We ran r2SCAN+rVV10 on CaV2O5 (space group Pmmn) and found that its max. atomic moment is 0.69 μ_B, its magnetisation μ_0M is 0.00 T and its lowest energy among non-FM spin configurations, referenced to FM is -21 meV per magnetic atom.

We ran r2SCANh on KCaSb (space group Pnma) and found that its mean atomic volume is 36.1 Å^3/atom.

We ran r2SCAN on tetragonal Li₂ZnO₂ (space group I4/mmm, #139) (spin-restricted) and found that its theoretical density is 3.58 g/cm3 and its atomization energy per atom is 3.72 eV atom⁻¹.

When monoclinic Na₂BiAs (space group P2₁/c, #14) is calculated with r2SCAN+rVV10, the theoretical density is 5.04 g/cm3 and the atomization energy per atom is 2.38 eV atom⁻¹.

When Cs3ZnCl5 (space group I4/mcm) is calculated with r2SCAN+rVV10, the calculated smallest direct gap is 5.07 eV.

We ran PBEsol on orthorhombic CsCu₂VSe₄ (space group Ama2, #40) and found that its formation energy from the elements is -0.71 eV atom⁻¹.

We ran PBE on perovskite-type LuRh₃B and found that its magnetic moment per atom is 0.00 μB/atom.

When cubic dipotassium tetrafluoroberyllate (K₂BeF₄) (space group Fd3̄m, #227) is calculated with r2SCAN+rVV10, the formation energy from the elements is -3.20 eV atom⁻¹.

When tetragonal KVCl₂F₂ (space group P4/mbm, #127) is calculated with r2SCAN+U fit to orders, Monte Carlo, the T_N from exchange constants fitted to spin-configuration energies is 8 K.

When tetragonal Cr₂MnP (space group I4̄2m, #121) is calculated with PBE, the mean atomic volume is 11.3 Å^3/atom.

We ran r2SCAN on Cs2BiInI6 (space group C2/m) and found that its magnetic moment per atom is 0.00 μB/atom.

When rhombohedral lanthanum vanadium trioxide (LaVO₃) (space group R3̄m, #166) is calculated with PBE+U, the formation energy from the elements is -3.10 eV atom⁻¹.